{"formula": "Al2Te2S", "sg": "P1", "xc": "GGA-PBEsol", "calculated band gap [eV]": 1.25}
{"formula": "Al6BSb7", "sg": "R3m", "xc": "r2SCAN meta-GGA", "density of states within about 0.4 eV of the Fermi level [states/eV per atom]": 0.055}
{"formula": "Na2TlInBr4", "sg": "P2/m", "xc": "r2SCAN meta-GGA", "density [g/cm³]": 4.534, "mean distance to the nearest neighbour [Å]": 3.083, "lattice constant a [Å]": 7.567, "lattice constant b [Å]": 4.370, "lattice constant c [Å]": 7.995, "β of the conventional cell [°]": 108.4}
{"formula": "D019 Ti3In", "xc": "PET-OMAD-S (machine-learned potential)", "volume [Å³/atom]": 17.5}
{"formula": "Cs2MgTiTe4", "sg": "I-42m", "xc": "r2SCAN meta-GGA", "volume [Å³/atom]": 39.3}
{"formula": "Sr2FeO3", "sg": "Immm", "xc": "HISS", "remark": "doubtful", "volume [Å³/atom]": 14.9}
{"formula": "PtBr2ClI", "sg": "C2/m", "xc": "r2SCAN+D3(BJ)", "mean electron effective mass [m_e]": 0.57}
{"formula": "cubic CaF2", "case": "fluorite (C1) input geometry", "xc": "PBEsol+D3", "formation energy [eV/atom]": -4.30, "experiment": "formation enthalpy = -1214 kJ/mol (fluorspar)"}
{"formula": "Al5InAs6", "sg": "P-31m", "case": "-2% uniaxial strain along [1-100]", "xc": "HSE03", "volume [Å³/atom]": 18.9}
{"formula": "Y2Mn2CoCuGe4", "sg": "C222", "xc": "MVS", "calculated band gap [eV]": 0.00}
{"formula": "TiNbMoSi5", "sg": "P4/mmm", "case": "in the unit cell of TiNbMoAl5", "xc": "r2SCAN meta-GGA", "mean distance to the nearest neighbour [Å]": 2.769, "mean distance from the Si site to its 12 nearest neighbours [Å]": 2.823}
{"formula": "SrCoO6Br", "sg": "P312", "case": "+0.5% uniaxial strain along [0001]", "xc": "r2SCAN meta-GGA", "volume [Å³/atom]": 12.5}
{"formula": "KNaS", "sg": "Pnma", "xc": "GGA-PBEsol", "lowest optical phonon at the zone centre (negative if imaginary) [cm⁻¹]": -89.75}
{"formula": "GaB2N2P", "sg": "I-4m2", "case": "in the unit cell of AlB2N2P", "xc": "mBJ", "calculated smallest direct gap [eV]": 1.858}
{"formula": "Pb5SnTe6", "sg": "C2/m", "xc": "GFN1-xTB (tight binding)", "remark": "without LO-TO splitting", "highest zone-center phonon frequency [cm-1]": 171}
{"formula": "WRu2", "sg": "P6_3/mmc", "xc": "PET-OMat-S (machine-learned potential)", "formation energy [eV/atom]": 0.07}